First-principles data

Calculations on CaBi2O6 (No. 162) with GGA-PBEsol yield a formation energy of -1.44 eV/atom. With RPA@r2SCAN, we obtain for Rh3Si (No. 140) (remark: doubtful: it includes the strain energy of another functional's geometry) a formation energy of -0.46 eV/atom. With MACE-MPA-0 (machine-learned potential), we obtain for Mo3SiGe5 (C2) a formation energy of -0.17 eV/atom. Calculations on La2GaCoO6 (No. 148) with HSE06 yield a formation energy of -2.65 eV/atom.